Q: What does r²SCAN+rVV10 shifted to the HSE06 gap give for Br2LuSe2 [P-1, No. 2]?
A: The refractive index at long wavelengths is 2.27, the electronic permittivity is 5.14, the refractive index at 589 nm is 2.78, the birefringence at long wavelengths is 0.340, the birefringence at 589 nm is 0.882 and the onset of direct absorption at 1 per μm is 2.11 eV.